First-principles data

Task: estimate the HSE06 ΔSCF on r2SCAN+rVV10 geometries result for a C atom (in C4H12NSi; bonded to 3 H and C; one of 2 alike) of the adsorbed product of the step O-H* + SiH2(NEt2)2 → O-SiH2(NEt2)* + HNEt2 on amorphous SiO2 bearing 4.1 OH groups per square nanometer (θ = 0.69 nm⁻²) (remark: its lab check passed, but had no case like this; one small patch, and a learned potential made the glass; the surface is metastable, as it has a lower form; the product may have lower forms).
Answer: EB(C 1s) (adsorbate-free surface E_vac = 0, calibrated to one experimental line) 290.18 eV

Q: What does PBEsol ΔSCF on r2SCAN+rVV10 geometries give for a C atom (in C11H13Hf; bonded to 3 H and Hf) of reacted HfCp2Me2 (split into C11H13Hf (on O) and CH3 (on Ru)) on Ru(0001) with one hcp-bound O atom per four top-layer Ru atoms (2×2 periodicity) (θ = 0.99 nm⁻²) (remark: its lab check passed, but had no case like this; other products may be lower)?
A: The binding energy of the C 1s photoemission line (zero at the Fermi level, calibrated using one measured line) is 282.67 eV.

Task: estimate the PBEsol ΔSCF on r2SCAN+rVV10 geometries result for a C atom (bonded to O, and to 3 Rh of the surface) of intact adsorbed CO on adsorbate-free Rh(111) (θ = 1.01 nm⁻²).
Answer: binding energy of the C 1s photoemission line (zero at the Fermi level, calibrated using one measured line) 285.38 eV

Q: What does RPBE ΔSCF on r2SCAN+rVV10 geometries give for a C atom (bonded to 3 H and Al, and to Ni of the surface) of intact adsorbed AlMe2Cl on pristine NiSi(010) in the Pnma setting with b as the smallest lattice parameter (θ = 0.89 nm⁻²) (remark: its lab check passed, but had no case like this; the thin slab distorts; the surface is metastable, as it has a lower form; at best metastable, as a reacted form is lower)?
A: The binding energy of the C 1s photoemission line (zero at the Fermi level, calibrated using one measured line) is 283.64 eV.

Task: estimate the r2SCAN ΔSCF on r2SCAN+rVV10 geometries result for a C atom (bonded to H and 2 C) of intact adsorbed hexafluoroacetylacetone (enol) on clean (0001)-oriented α-Al2O3 surface (θ = 0.73 nm⁻²) (remark: its lab check passed, but had no case like this; at best metastable, as a reacted form is lower; a bond of the surface opens).
Answer: EB(C 1s) (adsorbate-free surface E_vac = 0, calibrated to one experimental line) 290.11 eV

Q: What does RPBE ΔSCF on r2SCAN+rVV10 geometries give for a C atom (bonded to H and C, and to 2 Ir of the surface; one of 2 alike) of intact adsorbed C2H2 on adsorbate-free Ir(111) (θ = 0.98 nm⁻²)?
A: The binding energy of the C 1s photoemission line (zero at the Fermi level, calibrated using one measured line) is 283.74 eV.

Task: estimate the HSE06 ΔSCF on r2SCAN+rVV10 geometries result for a C atom (in C8H11O2Si; bonded to H and 2 C; one of 5 alike) of the adsorbed product of the step O-H* + SiPh(OMe)3 → O-SiPh(OMe)2* + MeOH on OH-terminated m-HfO2(-111) (terminal OH: 2.3 nm⁻², bridging OH: 2.3 nm⁻²) (θ = 0.76 nm⁻²) (remark: its lab check passed, but had no case like this; the product may have lower forms).
Answer: EB(C 1s) (adsorbate-free surface E_vac = 0, calibrated to one experimental line) 289.60 eV

Q: What does RPBE ΔSCF on r2SCAN+rVV10 geometries give for a C atom (bonded to 2 F and 2 C; one of 4 alike) of gaseous octafluorocyclobutane (C4F8) (free gas-phase molecule)?
A: The C 1s core ionization energy (vacuum-level reference, calibrated using one measured peak) is 296.74 eV and the C 1s core-level shift with respect to C bound to 4 H atoms in gaseous CH4 is 5.90 eV.

Task: estimate the PBEsol ΔSCF on r2SCAN+rVV10 geometries result for a C atom (bonded to 3 H and C; one of 2 alike) of intact adsorbed AlMe2(OiPr) on bare C54-TiSi2(001) (coverage 0.64 per nm²) (remark: its lab check passed, but had no case like this; the thin slab distorts; the surface is metastable, as it has a lower form; a bond of the surface opens).
Answer: binding energy of the C 1s photoemission line (zero at the Fermi level, calibrated using one measured line) 285.16 eV

Q: What does RPBE ΔSCF on r2SCAN+rVV10 geometries give for a C atom (bonded to H and 2 C; the lower in binding energy of 2 such; one of 2 alike) of gaseous pyridine (isolated molecule)?
A: The C 1s core ionization energy (vacuum-level reference, calibrated using one measured peak) is 290.62 eV and the C 1s core-level shift with respect to C bound to 4 H atoms in gaseous CH4 is -0.22 eV.

Task: estimate the PBEsol ΔSCF on r2SCAN+rVV10 geometries result for a C atom (bonded to H, 2 C and Hf; one of 5 alike) of intact adsorbed HfCp(NMe2)3 on clean NiAl(110) (θ = 1.08 nm⁻²) (remark: its lab check passed, but had no case like this; the hole is probably overscreened in this small cell; a charge-transfer final state, so the main line may lie higher).
Answer: binding energy of the C 1s photoemission line (zero at the Fermi level, calibrated using one measured line) 285.45 eV

Task: estimate the PBEsol ΔSCF on r2SCAN+rVV10 geometries result for a C atom (in C5HF6O2; bonded to 3 F and C; C-F 1.31 to 1.42 Å, C-C 1.57 Å) of reacted hexafluoroacetylacetone (enol) (split into C5HF6O2 (on Ga and O) and H (on O)) on pristine β-Ga2O3(010) (θ = 0.73 nm⁻²) (remark: its lab check passed, but had no case like this; the surface is metastable, as it has a lower form; other products may be lower; less sure, as electrons probably drifted into a level that the hole pulls down).
Answer: EB(C 1s) (adsorbate-free surface E_vac = 0, calibrated to one experimental line) 297.87 eV